Calculated properties

YRh5SnP2 (P4/mmm), Si substituting for Sn, 1 in 4
functional: rev-vdW-DF2
remark: doubtful: it includes the strain energy of another functional's geometry
substitution energy: -0.22 eV

Au5Ag4Zn4(110) surface (I4/m), film thickness 21.3 Å
functional: r2SCAN meta-GGA
surface energy: 1.05 J/m²